## hexagonal-diamond Ge (P63/mmc), (10-10) surface, 6.9 Å film, hydrogen-capped
r2SCAN+rVV10 results
ionization energy: 4.6 eV

## MoTiS₂Te₂ (P3m1), Sb_S center (next to 3 Mo), 1/8 substitution
r2SCAN+D3(BJ) results
substitution energy: 1.9 eV